Calculations on the band of the Si-N stretch of NH2 bonded to Si (one mode per cell) at the reacting site after the step N-H* + Hf(NEtMe)4 → N-Hf(NEtMe)3* + HNEtMe on NH$_{2}$-terminated α-cristobalite SiO$_{2}$(101) (4.9 NH$_{2}$/nm²) (lateral cell size 1.6 nm²) with PBEsol (remark: one of several forms of this termination; the product may have lower forms) yield a mean length of the bonds involved in the stretch of 1.696 Å.